Computed values

formula; space group; method; formation energy [eV per atom]
As1 Ga5 K1 P5 Sn1; P3m1; HSE06; -0.47
Al1 Ir2 O12 V3; Imm2; r2SCAN+U; -2.04
Ag1 La2 Sn3; P3m1; r²SCAN; -0.65
CsGaSe2-mC64; C2/c; r2SCAN+rVV10; -1.18
Li2MgPd2; R-3m; rev-vdW-DF2; -0.47
C6 Hf5 Ta1; C2/m; r²SCAN; -1.05
BaLaTaVO6; Pc; r2SCAN+U; -3.29
Be1 Te3 Zn2; Imm2; HSE06; -0.56
Cd1 S2; P6_3/mmc; r2SCAN+D4; -0.07
K1 Se1 Tl1; Pmn2_1; r2SCAN+rVV10; -0.83
CH3BO2N2; P2_1; HSE06+D3; -0.96
Ag1 Au1 Cs2; Fm-3m; r2SCAN+rVV10; -0.08